## hexagonal Hf3Co2Au3 (10-10) surface in P-62m, 6.0 Å film
DFT (PBEsol) results
average DOS within approximately ±0.2 eV of the Fermi level: 0.648 states/eV per atom

## monoclinic Rh2In5 in C2/m
r2SCAN meta-GGA results
cell length a: 9.622 Å
cell length b: 4.103 Å
c lattice constant: 7.897 Å

## SrIn2P2 in C2/m
r2SCAN meta-GGA results
K0: 57 GPa

## La2Cd3Ga2 in C2/m
HSE12 results
calculated bandgap: 0.0 eV

## tetragonal Zr3AgZn2 in P4/mmm, neutral zirconium vacancy (8-fold site), 24-atom cell
DFT (PBEsol) results
average DOS within approximately ±0.4 eV of the Fermi level: 0.906 states/eV per atom

## hexagonal MgYAu2 in P63/mmc
DFT (PBEsol) results
calculated bandgap: 0.0 eV

## SnTiO3 in P21/m, (010) surface, 7.5 Å film
HSE06 hybrid DFT results
electron affinity: 2.7 eV

## triclinic Y5Sc4In4 in P-1, titanium at the scandium position, 1 in 8
HSE06 hybrid DFT results
average DOS within approximately ±0.4 eV of the Fermi level: 0.661 states/eV per atom

## triclinic Zr2I2BrCl in P1
r2SCAN+D3(BJ)-ATM results
mean atomic volume: 30 Å3/atom

## wurtzstannite Cu2HgGeS4, indium at the mercury position, 1 in 4
r2SCAN meta-GGA results
cell length a: 7.846 Å
cell length b: 6.509 Å
c lattice constant: 6.291 Å
average nearest-neighbor distance at the 4-coordinate dopant site: 2.575 Å
atomic volume change ΔΩ/Ω0: 0.903 %

## Rb2N3I in P4/mbm, (100) surface, 9.3 Å film
MS1 results
ionisation energy: 5.2 eV

## cubic Ni6In2C in Fm-3m, neutral indium vacancy, 36-atom cell, from the pure elements
optB88-vdW results
remark: doubtful: it includes the strain energy of another functional's geometry
energy of formation: 1.5 eV